DFT results

Formula	Case	Functional	Remark	Spontaneous polarization normal to (111) (counted from cubic fluorite) [μC/cm²]
bulk polar (Pca21) Hf0.5Zr0.5O2	ordered alloy, at +1% biaxial strain in its (111) plane	r2SCAN+rVV10	not checked against measurements	29.9